First-principles data

AgBSe2 [P-1]
functional: r²SCAN+rVV10 shifted to the HSE06 gap
n(589 nm) at 46° from c: 2.50
refractive index n at 37° from [010] (λ = 589 nm): 2.69
n(589 nm) at 44° from c: 3.14

AgSeF5 [Pnma]
functional: r²SCAN+rVV10 shifted to the HSE06 gap
index of refraction for a-polarized light (589 nm): 1.67
refractive index along the b axis at 589 nm: 1.74
refractive index along the c axis at 589 nm: 1.67